DFT results

Calculations on a surface Cu atom (bonded to 9 Cu, and to Br of the adsorbate; level with the adsorbate-free surface's top heavy atom; one of 4 alike) beside intact adsorbed ZrBr4 on pristine Cu(111) (at a coverage of 1.14/nm²) with r²SCAN+rVV10 yield a min. Cu-Cu bond distance of 2.50 Å, a max. Cu-Cu bond distance of 2.57 Å and a Cu–Br bond length to the adsorbate of 2.79 Å.